A surface Mo atom (bonded to 10 Mo, and to C and O of the adsorbate; 0.1 Å above the adsorbate-free surface's top heavy atom; one of 6 alike) beside the adsorbed product of the step W(CO)5* → W(CO)4* + CO* (earlier: W(CO)6 dissociates at its bond to CO) on bare Mo(110) (coverage 0.89 per nm²) was studied in r2SCAN ΔSCF on r2SCAN+rVV10 geometries (remark: its lab check passed, but had no case like this; the product may have lower forms), where its Mo 3d5/2 XPS peak position on a Fermi-referenced binding-energy scale calibrated with one measured line equals 227.81 eV, its ΔEB(Mo 3d5/2) relative to the substrate line equals -0.09 eV, its initial-state contribution to the Mo 3d5/2 core-level shift relative to the substrate peak equals 0.04 eV and its core-hole screening contribution to the Mo 3d5/2 BE shift relative to the substrate signal equals -0.13 eV.